Computed values

crystal; symmetry; case; experiment; theory; result
LaSbSe; I4/mmm; -; -; r2SCAN+rVV10; calculated band gap 0.00 eV
MgTiO(PO4)F; P212121; -; -; HSE06 hybrid DFT; calculated least direct gap 4.60 eV
CaCuCl₃; C2/m; temperature: 300; -; PET-OMAD, anharmonic (SCPH), static frequency at 300 K (on a structure that the potential relaxed and DFT didn't); static frequency of the lowest optical mode at Γ at 300 K by SCPH in a learned potential 19 cm⁻¹
BiScKr₂F₆; Fm3̄m; gap: HSE06, wavelength: 193, thickness: 500; -; r2SCAN with independent particles and HSE06's gap, at 193 nm; "refractive index at 193 nm, if that lies below the direct gap 2.02; birefringence at 193 nm, if that lies below the direct gap 0.000"
CuZr₃Te₆; P31m; spin-unpolarized; -; r2SCAN meta-GGA; energy of formation -0.91 eV per atom
Ca₂CdBr₆; P3̄1m; temperature: 300; -; Boltzmann equation in PET-MAD, on a structure that the potential relaxed and DFT didn't; "mean lattice thermal conductivity at 300 K by the Boltzmann equation in a learned potential 0.99 W/(m K); lattice thermal conductivity in its best direction at 300 K by the Boltzmann equation in a learned potential 1.01 W/(m K); lattice thermal conductivity in its worst direction at 300 K by the Boltzmann equation in a learned potential 0.98 W/(m K); ratio of the best direction's lattice thermal conductivity to the worst's at 300 K by the Boltzmann equation in a learned potential 1.03; mean lattice thermal conductivity with one isotope of each element at 300 K by the Boltzmann equation in a learned potential 0.99 W/(m K); mean width of the phonons, as a share of their frequency, at 300 K by the Boltzmann equation in a learned potential 4.3 %"
ThPt₂B₂C; I4/mmm; -; -; r2SCAN meta-GGA; net moment 0.00 μB per atom
CsSnS3; P-1; -; band gap = 2.44 eV (triclinic); r2SCAN+rVV10; calculated band gap 2.01 eV